At the r2SCAN+rVV10 level, Be₄GeTe₅ in P3m1, no. 156 shows a volume of 23.6 Å³ per atom.
According to AMSET without the carriers' screening of phonons (r2SCAN's bands fitted to HSE06's, with spin-orbit coupling), Cu₄MgNb₂Te₈ in I4̄2m, no. 121 has a mobility of holes at 600 K by AMSET of 41 cm²/(V s), a peak power factor with holes at 600 K by AMSET of 13.8 μW/(cm K²), a Seebeck coefficient with 10¹⁹ holes per cm³ at 600 K by AMSET of 403 μV/K, a peak figure of merit with holes at 600 K for an assumed lattice of 0.63, a mobility of holes at 600 K by AMSET along the second-best axis of 59 cm²/(V s) and a rate at which polar phonons scatter holes in the pure crystal at 600 K of 38.6 per ps.
According to r2SCAN meta-GGA, Zr₄Mo in C2/m, no. 12 has a calculated band gap of 0.00 eV.
According to r2SCAN meta-GGA, Na₂InAlSn₄ in P2₁, no. 4 (temperature: 300) has a lattice thermal conductivity along c at 300 K by the Boltzmann equation in r2SCAN of 1.13 W/(m K).
According to r2SCAN+rVV10, Ag₃Au₃Ge₁₀P₁₂ in R3m, no. 160 has a bulk modulus of 81 GPa.
At the r2SCAN meta-GGA level, Hf3O in P-31m shows a resistivity at 300 K of a square wire 8 nm wide in r2SCAN of 35.6 μΩ cm.
According to r2SCAN+rVV10, Ba₃Se₄ in C2/m, no. 12 has a shear modulus of 15 GPa and a Young's modulus of 39 GPa.
According to HSE06 hybrid DFT, InRhS₃ in R3c, no. 161 has a calculated least direct gap of 1.11 eV.
As measured, ZrB2 (P6/mmm) has a density of 6.09 g/cm³ (X-ray density) and a cohesive energy of 484.15 kcal/mol (derived from the formation enthalpy). At the r2SCAN meta-GGA level, ZrB₂ in I4₁/amd, no. 141 shows a density of 6.08 g/cm³, an energy above competing phases of 61 meV/atom, a cohesive energy of 7.03 eV/atom and a states at Fermi level of 0.03 per eV per atom.
According to perturbation theory (r2SCAN), MgSnSb₂ in I4̄2d, no. 122 (temperature: 900, bands: hse06, carriers: holes, doping: 19) has an electronic permittivity, as AMSET was given it of 12.0.
At the r2SCAN, from the elastic constants level, BaSrHgGe in F4̄3m, no. 216 shows a longitudinal sound speed of a polycrystal of 3.14 km/s, a shear sound speed of a polycrystal of 1.86 km/s and a Debye temperature from the elastic constants of 193 K.
Experimentally, V3B2 (P4/mbm) has a density of 5.787 g/cm³ (X-ray density). At the r2SCAN meta-GGA level, V₃B₂ in P4/mbm, no. 127 shows a density of 5.93 g/cm³, an energy above competing phases of -61 meV/atom, a cohesive energy of 6.08 eV/atom and a states at Fermi level of 0.31 per eV per atom.